First-principles data

Calculations on Pb3CdZn2O6(OH)6 (P21/c, #14) with DD-RSH-CAM with spin-orbit coupling yield a calculated bandgap energy of 2.6 eV.

Calculations on Y2BiO5 (P21/c, #14) with r²SCAN+rVV10 yield a cell volume per atom of 14 Å³/atom.

Calculations on TbInSiO5 (Imma) with DFT-r2SCAN yield an enthalpy of formation of -2.8 eV/atom.

Calculations on MnCoPt (P-3m1) with DFT-r2SCAN yield a total magnetic moment per atom of 0.7 μ_B/atom.

With r²SCAN+U+rVV10, we obtain for Cu3VO4 (I-42m, #121) a mass density of 5.47 g/cm3.

Calculations on MgB2O4 (I-4, #82) with G₀W₀@r²SCAN, before the exciton yield a calculated QP gap Eg (G₀W₀, no e–h interaction) of 10.20 eV.

Calculations on RbDy2AlO5 (P21/c) with DFT-r2SCAN yield a mass density of 5.76 g/cm3.

Calculations on Pd8As (Cmmm, #65) with DFT-r2SCAN yield a shear modulus G of 53 GPa and a Young's modulus of 144 GPa.

Calculations on Fe2GeO5 (Pmc21) with DFT-HSE06 yield an energy change from FM to the most stable non-FM ordering of -271 meV per magnetic atom.

With r²SCAN+rVV10, we obtain for NaBaB11C (Imm2, #44) a total magnetic moment per atom of 0.0 μ_B/atom.

With BEEF-vdW, we obtain for Nb8Si (C2/m) (compare: mixture) a BEEF-vdW formation energy of -0.194 eV/atom, a formation energy uncertainty from the BEEF-vdW ensemble of 0.049 eV/atom, an ensemble uncertainty of the reaction energy for formation from the competing phases of 6 meV/atom and a share of ensemble functionals that energetically favor it over the mixture of competing phases of 6 %.

Calculations on K3Mn5Al2Ge2O18 (P1, #1) with DFT-r2SCAN yield a cell volume per atom of 14 Å³/atom.